DFT results

1. Ag3In (I4/mmm), at 6 GPa: DFT (PBEsol) computed band gap Eg 0.00 eV
2. AsPN2Cl4 (Cm), +1.5% uniaxial strain along [010]: HSE06@PBE computed band gap Eg 4.32 eV
3. Sr2ZnN2 (I4/mmm), on the lattice of Ca2ZnN2: DFT-LDA computed band gap Eg 0.52 eV
4. Mn6RuPdN2 (P4/mmm), +1.5% biaxial strain in the (001) plane, other dimensions held: DFT (PBE) (remark: doubtful) computed band gap Eg 0.00 eV